Calculated properties

Formula, Symmetry, System, Method, Remark, Surface energy [J/m2]
Ba2ZnAl, R3m, "(11-20) surface, 4.5 Å film", r²SCAN, -, 0.51
C14 Laves phase ScTc2, "P63/mmc, hexagonal", "(10-10) surface plane, slab thickness = 4.5 Å", PET-OMAD-S (machine-learned potential), -, 2.41
LaCo4B4, "P42/n, tetragonal", "(001) surface plane, slab thickness = 7.5 Å", MS-PBEl, doubtful: it includes the strain energy of another functional's geometry, 2.45
Mg2NiSi, "P63/mmc, hexagonal", "(10-10) surface plane, slab thickness = 7.1 Å", r2SCAN+rVV10, doubtful: it includes the strain energy of another functional's geometry, 1.63
MnPtCu2, I4/mmm, "(100) surface, 7.4 Å film", GGA-PBEsol, -, 2.06
Ca3RhCu, Pmmn, "(001) surface, 19.4 Å film", HSE, doubtful: it includes the strain energy of another functional's geometry, 0.54
Ga5P3As2, "Imm2, orthorhombic", "(100) surface plane, slab thickness = 7.8 Å", GGA-PBEsol, -, 0.80
LiLa2O3H, "Immm, orthorhombic", "(010) surface plane, slab thickness = 7.5 Å", N12-SX, doubtful: it includes the strain energy of another functional's geometry, 0.94
CsCdTlCl6, "P312, trigonal", "(11-20) surface plane, slab thickness = 10.2 Å", GGA-PBEsol, -, 0.15
Au3Sn2Ge2, "C2/m, monoclinic", "(001) surface plane, slab thickness = 6.2 Å", HSE, doubtful: it includes the strain energy of another functional's geometry, 0.61
BaSrIn, "F-43m, cubic", "(110) surface plane, slab thickness = 11.5 Å", MACE-MPA-0 (machine-learned potential), -, 0.31
Ba2SrSb2, P-3m1, "(10-11) surface, 12.3 Å film", SevenNet-0 (machine-learned potential), -, 0.31